Crystal	Space group	Case	Method	Result	measured
La₃P₂S	P3̄m1, no. 164	-	DFT-PBEsol	basal-plane ρλ 23.28 10⁻¹⁶ Ω m²; c-axis resistivity–mean free path product 27.34 10⁻¹⁶ Ω m²; ν_H 0.261; speed of sound (longitudinal, polycrystalline) 5.131 km s⁻¹; polycrystalline shear wave velocity 2.916 km s⁻¹; Debye temperature Θ_D from the average sound velocity 325.7 K	-
ordered ScTe₀.₅Se₀.₅	P6̄m2, no. 187	-	DFT-r2SCAN	basal-plane ρλ 26.74 10⁻¹⁶ Ω m²; c-axis resistivity–mean free path product 18.64 10⁻¹⁶ Ω m²; E − E(P63/mmc) 65.86 meV per atom	-
Ta	Im-3m	-1% uniaxial strain along [001]	LAK	basal-plane ρλ 4.912 10⁻¹⁶ Ω m²; c-axis resistivity–mean free path product 4.692 10⁻¹⁶ Ω m²; strain-induced change in total energy 0.717 meV per atom; uniaxial tensile stress (negative in compression) -1.207 GPa	-
AuPd2Sn	I-4m2	on the lattice of AuAg2Sn	DFT-PBEsol	basal-plane ρλ 8.896 10⁻¹⁶ Ω m²; c-axis resistivity–mean free path product 9.309 10⁻¹⁶ Ω m²	-
SrCa	R-3m	-	DFT-r2SCAN	basal-plane ρλ 13.54 10⁻¹⁶ Ω m²; c-axis resistivity–mean free path product 14.48 10⁻¹⁶ Ω m²	-
LuLaS₂	R3̄m, no. 166	-	DFT-r2SCAN	basal-plane ρλ 14.41 10⁻¹⁶ Ω m²; c-axis resistivity–mean free path product 16.65 10⁻¹⁶ Ω m²	-
niobium metal (Nb)	Im3̄m, no. 229	uniaxial strain ∥ [001]: -1.5%	BLYP	basal-plane ρλ 4.017 10⁻¹⁶ Ω m²; c-axis resistivity–mean free path product 3.942 10⁻¹⁶ Ω m²; strain-induced change in total energy 1.819 meV per atom; uniaxial tensile stress (negative in compression) -1.687 GPa	-
ScTiB4	P6/mmm	1 + 1 superlattice	DFT-PBEsol	basal-plane ρλ 10.57 10⁻¹⁶ Ω m²; c-axis resistivity–mean free path product 12.36 10⁻¹⁶ Ω m²; ν_H 0.113; speed of sound (longitudinal, polycrystalline) 11.50 km s⁻¹; polycrystalline shear wave velocity 7.595 km s⁻¹; Debye temperature Θ_D from the average sound velocity 1187 K	Sc0.5Ti0.5B2 (alloy, P6/mmm): Debye temperature = 1060 K (calorimetric)
SnPt₂Sc	I4/mmm, no. 139	-	DFT-r2SCAN	basal-plane ρλ 10.76 10⁻¹⁶ Ω m²; c-axis resistivity–mean free path product 9.829 10⁻¹⁶ Ω m²	-
AgB	I4/mmm, no. 139	-	DFT-PBEsol	basal-plane ρλ 9.468 10⁻¹⁶ Ω m²; c-axis resistivity–mean free path product 18.51 10⁻¹⁶ Ω m²	-
Zn₃AuIr₂	P4/mmm, no. 123	-	DFT-PBEsol	basal-plane ρλ 11.27 10⁻¹⁶ Ω m²; c-axis resistivity–mean free path product 20.66 10⁻¹⁶ Ω m²; ν_H 0.350	-
AgZn₂Nb	P4/mmm, no. 123	at the lattice parameters of NbAu₂Ag	DFT-PBEsol	basal-plane ρλ 10.62 10⁻¹⁶ Ω m²; c-axis resistivity–mean free path product 15.95 10⁻¹⁶ Ω m²	-
Au2AgZn	P4/mmm	-	DFT-r2SCAN	basal-plane ρλ 8.317 10⁻¹⁶ Ω m²; c-axis resistivity–mean free path product 11.06 10⁻¹⁶ Ω m²	-
ordered Ti₀.₇₅Zr₀.₂₅	P6̄m2, no. 187	at the lattice parameters of Sc₃Zr	DFT-r2SCAN	basal-plane ρλ 14.68 10⁻¹⁶ Ω m²; c-axis resistivity–mean free path product 24.97 10⁻¹⁶ Ω m²	-
Ni₂La₂GeSi	P6̄m2, no. 187	-	DFT-PBEsol	basal-plane ρλ 9.249 10⁻¹⁶ Ω m²; c-axis resistivity–mean free path product 20.74 10⁻¹⁶ Ω m²; ν_H 0.366; speed of sound (longitudinal, polycrystalline) 4.463 km s⁻¹; polycrystalline shear wave velocity 2.054 km s⁻¹; Debye temperature Θ_D from the average sound velocity 253.0 K	-
CaPdTe	P-6m2	on the lattice of SrPdTe	DFT-r2SCAN	basal-plane ρλ 70.86 10⁻¹⁶ Ω m²; c-axis resistivity–mean free path product 71.97 10⁻¹⁶ Ω m²	-
Mg2AuCu	P4/mmm	-	DFT-r2SCAN	basal-plane ρλ 9.003 10⁻¹⁶ Ω m²; c-axis resistivity–mean free path product 9.005 10⁻¹⁶ Ω m²	-
trigonal BaSi2	P-3m1	-	DFT-r2SCAN	basal-plane ρλ 26.16 10⁻¹⁶ Ω m²; c-axis resistivity–mean free path product 32.59 10⁻¹⁶ Ω m²	-
MgSr₂Ba	P4mm, no. 99	at the lattice parameters of BaSr₂Zn	DFT-r2SCAN	basal-plane ρλ 25.13 10⁻¹⁶ Ω m²; c-axis resistivity–mean free path product 24.37 10⁻¹⁶ Ω m²	-
Au₃Ta	P6̄m2, no. 187	-	DFT-PBEsol	basal-plane ρλ 10.21 10⁻¹⁶ Ω m²; c-axis resistivity–mean free path product 14.18 10⁻¹⁶ Ω m²; E − E(P4/mmm) 63.75 meV per atom	-
RhBaSi₂	R3̄m, no. 166	-	SOGGA11	basal-plane ρλ 11.12 10⁻¹⁶ Ω m²; c-axis resistivity–mean free path product 26.01 10⁻¹⁶ Ω m²	-
PdMo₂Hf₃	P4/mmm, no. 123	-	DFT-PBEsol	basal-plane ρλ 7.708 10⁻¹⁶ Ω m²; c-axis resistivity–mean free path product 13.87 10⁻¹⁶ Ω m²; ν_H 0.344; speed of sound (longitudinal, polycrystalline) 4.389 km s⁻¹; polycrystalline shear wave velocity 2.143 km s⁻¹; Debye temperature Θ_D from the average sound velocity 275.1 K	-
Cu₂TaMg	P4/mmm, no. 123	-	DFT-r2SCAN	basal-plane ρλ 7.226 10⁻¹⁶ Ω m²; c-axis resistivity–mean free path product 11.26 10⁻¹⁶ Ω m²	-
PtGe	R-3m	-	DFT-PBEsol	basal-plane ρλ 8.976 10⁻¹⁶ Ω m²; c-axis resistivity–mean free path product 9.643 10⁻¹⁶ Ω m²	-